{"formula": "ordered CdSe₀.₈S₀.₂", "sg": "P3m1, No. 156", "xc": "r2SCAN+rVV10 and r2SCAN", "piezoelectric stress coefficient e_33 maximized over crystal orientation [C/m2]": 0.37, "maximum longitudinal piezoelectric coefficient d_33* [pC/N]": 8.7, "maximum shear piezoelectric response d_shear [pC/N]": 13.5, "hydrostatic d coefficient magnitude [pC/N]": 0.3, "largest longitudinal open-circuit electric field per unit uniaxial stress [mV m/N]": 94.5, "maximum k_t² [%]": 1.8}
{"formula": "monolithium phosphate (LiH₂PO₄)", "sg": "Pna2₁, No. 33", "xc": "r²SCAN", "piezoelectric stress coefficient e_33 maximized over crystal orientation [C/m2]": 0.28, "maximum longitudinal piezoelectric coefficient d_33* [pC/N]": 4.3, "maximum shear piezoelectric response d_shear [pC/N]": 7.6, "hydrostatic d coefficient magnitude [pC/N]": 5.0, "largest longitudinal open-circuit electric field per unit uniaxial stress [mV m/N]": 95.1, "maximum k_t² [%]": 2.5}
{"formula": "Co3B7O13Cl", "sg": "R3c", "xc": "r2SCAN+U and HSE06", "piezoelectric stress coefficient e_33 maximized over crystal orientation [C/m2]": 0.32, "maximum longitudinal piezoelectric coefficient d_33* [pC/N]": 1.7, "maximum shear piezoelectric response d_shear [pC/N]": 3.3, "hydrostatic d coefficient magnitude [pC/N]": 0.9, "largest longitudinal open-circuit electric field per unit uniaxial stress [mV m/N]": 24.5, "maximum k_t² [%]": 0.7}
{"formula": "sillenite Bi₁₂CoO₂₀", "xc": "r2SCAN+U and HSE06", "piezoelectric stress coefficient e_33 maximized over crystal orientation [C/m2]": 1.42, "maximum longitudinal piezoelectric coefficient d_33* [pC/N]": 30.1, "maximum shear piezoelectric response d_shear [pC/N]": 52.1, "hydrostatic d coefficient magnitude [pC/N]": 0.0, "largest longitudinal open-circuit electric field per unit uniaxial stress [mV m/N]": 64.2, "maximum k_t² [%]": 5.1}
{"formula": "molybdenum sulfoselenide (MoSeS)", "sg": "P-6m2, No. 187", "xc": "r2SCAN+rVV10 and r2SCAN", "piezoelectric stress coefficient e_33 maximized over crystal orientation [C/m2]": 0.00, "maximum longitudinal piezoelectric coefficient d_33* [pC/N]": 0.0, "maximum shear piezoelectric response d_shear [pC/N]": 0.1, "hydrostatic d coefficient magnitude [pC/N]": 0.0, "largest longitudinal open-circuit electric field per unit uniaxial stress [mV m/N]": 0.2, "maximum k_t² [%]": 0.0}
{"formula": "wurtzite gallium monoarsenide", "xc": "r²SCAN", "piezoelectric stress coefficient e_33 maximized over crystal orientation [C/m2]": 0.31, "maximum longitudinal piezoelectric coefficient d_33* [pC/N]": 2.2, "maximum shear piezoelectric response d_shear [pC/N]": 2.7, "hydrostatic d coefficient magnitude [pC/N]": 0.6, "largest longitudinal open-circuit electric field per unit uniaxial stress [mV m/N]": 18.2, "maximum k_t² [%]": 0.5}
{"formula": "In₂Li₂S₆Si", "sg": "Cc, No. 9", "xc": "r²SCAN", "piezoelectric stress coefficient e_33 maximized over crystal orientation [C/m2]": 0.24, "maximum longitudinal piezoelectric coefficient d_33* [pC/N]": 6.0, "maximum shear piezoelectric response d_shear [pC/N]": 11.3, "hydrostatic d coefficient magnitude [pC/N]": 1.0, "largest longitudinal open-circuit electric field per unit uniaxial stress [mV m/N]": 75.7, "maximum k_t² [%]": 1.1}
{"formula": "ferroelectric sodium nitrite", "xc": "r²SCAN", "piezoelectric stress coefficient e_33 maximized over crystal orientation [C/m2]": 0.11, "maximum longitudinal piezoelectric coefficient d_33* [pC/N]": 8.9, "maximum shear piezoelectric response d_shear [pC/N]": 21.9, "hydrostatic d coefficient magnitude [pC/N]": 1.9, "largest longitudinal open-circuit electric field per unit uniaxial stress [mV m/N]": 249, "maximum k_t² [%]": 1.1}